Simulation summary

DFT-HSE06 gives La2YIrO7 (Ama2) (remark: doubtful: it includes the strain energy of another functional's geometry) a ΔE_mix vs. Cmcm La3IrO7 and Cmcm Y3IrO7 of -6.082 meV atom⁻¹.
DFT-r2SCAN gives orthorhombic IrY2LaO7 (Cmcm) (remark: doubtful: the cell and its end members may not have kept one structure) a ΔE_mix vs. Cmcm La3IrO7 and Cmcm Y3IrO7 of -27.27 meV atom⁻¹.